Q: What does r2SCAN give for CsGaP$_2$ (P2$_1$) (temperature: 900, carriers: holes, doping: 19)?
A: The hole drift mobility along the second-best axis at T = 900 K from AMSET is 2 cm2/V·s, the relative contribution of polar optical phonons to hole scattering in the pure crystal at 900 K is 86 %, the polar optical phonon scattering rate of holes in the pure crystal at 900 K is 503.0 per ps, the hole mobility at p = 10¹⁹ cm⁻³ and 900 K (AMSET) is 1 cm2/V·s, the σ (p = 10¹⁹ cm⁻³, 900 K, AMSET) is 2 S/cm and the (S²σ)_max for hole doping along the highest-PF axis (AMSET, T = 900 K) is 16.6 μW/(cm K²).